First-principles data

H2BOF3·H2O (P21/c); r²SCAN+rVV10 shifted to the HSE06 gap; b-axis refractive index at 589 nm: 1.39; RI at 589 nm (vibration direction 3° from a): 1.40; index of refraction at 589 nm almost perpendicular to the ab-plane: 1.42
CaSnO3 (Imma); r²SCAN shifted to the HSE06 gap; index of refraction for a-polarized light (589 nm): 1.94; b-axis refractive index at 589 nm: 1.95; real part of the refractive index for E ∥ c at 589 nm: 1.96
H6KNiRb (P3m1); r²SCAN+rVV10 shifted to the HSE06 gap; ordinary refractive index at 589 nm: 1.87; real part of the refractive index for E ∥ c at 589 nm: 1.82
Bi2CdLi2Mg (P-4m2); r²SCAN+rVV10 shifted to the HSE06 gap; ordinary refractive index at 589 nm: 4.07; real part of the refractive index for E ∥ c at 589 nm: 4.02
BiFO (P21/c); r²SCAN shifted to the HSE06 gap + SOC; n at 589 nm along the indicatrix axis 41° from the crystallographic c axis: 2.14; RI at 589 nm (vibration direction 35° from a): 2.17; b-axis refractive index at 589 nm: 2.23; vs experiment: BiFO (zavaritskite, P4/nmm): refractive index = 2.213 (at 589 nm, in the basal plane)
AsClHg3S4 (P63mc); r²SCAN shifted to the HSE06 gap; ordinary refractive index at 589 nm: 2.90; real part of the refractive index for E ∥ c at 589 nm: 2.46
At3La (Cmcm); r²SCAN shifted to the HSE06 gap + SOC; index of refraction for a-polarized light (589 nm): 3.07; b-axis refractive index at 589 nm: 2.73; real part of the refractive index for E ∥ c at 589 nm: 3.05
BaF6Zr (P21/c); r²SCAN shifted to the HSE06 gap; RI at 589 nm (vibration direction 7° from a): 1.57; b-axis refractive index at 589 nm: 1.58; index of refraction at 589 nm almost perpendicular to the ab-plane: 1.59